First-principles data

According to r2SCAN+rVV10, the etch step (*O)2SnF2 + HCl(g) → (*O)SnClF2 + *OH (HCl breaking the Sn-O back bond; once the site has reacted with 1 HF; Sn in place of the reacting Si atom; the site also has a dative bond to *OH) on low-cristobalite SiO2(101) carrying 4.9 single silanol (≡Si–OH) sites per nm² (1.63 nm² cell) (remark: a lower adsorbed state, with the proton already passed, may exist) has a zero-point correction to the adsorption energy before reaction of 0.06 eV.
According to r2SCAN+rVV10, the etch step (*Si)3Si• + CCl4(g) → (*Si)3SiCl + CCl3(g) (the dangling bond taking Cl from CCl4) on (111) surface of silicon with one F atop every top-layer Si atom (1.15 nm² cell) has a zero-point correction to the adsorption energy before reaction of 0.02 eV and a zero-point correction to the reaction energy (from the separated reactants to the separated products) of -0.01 eV.
According to r2SCAN+rVV10, the reaction SiH3CH3(g) → SiH2CH3* + H* (dissociative adsorption) at two neighbouring top atoms (bare C and bare C) on otherwise H-covered 4H-SiC(000-1) (0.98 nm² cell) has a zero-point correction to the adsorption energy before reaction of 0.02 eV and a zero-point correction to the reaction energy (from the separated reactants to the product) of 0.17 eV.